Computed values

Task: estimate the r2SCAN+rVV10 result for rhombohedral Ge₂Te₃ (space group R-3m).
Answer: mean atomic volume 27.4 Å3/atom

Q: What does r2SCAN+rVV10 give for hexagonal SnCoTi (space group P6₃/mmc)?
A: The formation energy per atom is -0.26 eV/atom.

Q: What does DFT-r2SCAN give for the (100) surface of Ti2Pt2Pd (space group P4/mbm) (10.9 Å film)?
A: The average nearest-neighbor distance ⟨d_NN⟩ is 2.624 Å, the film thickness t from the outermost nuclear positions is 9.843 Å and the min. internuclear distance is 2.533 Å.

Task: estimate the DFT-r2SCAN result for a neutral lanthanum vacancy (V(La)) in tetragonal Ir₂Ti₂La (space group I4/mmm) (25-atom cell, from the pure elements).
Answer: ΔE_f 3.99 eV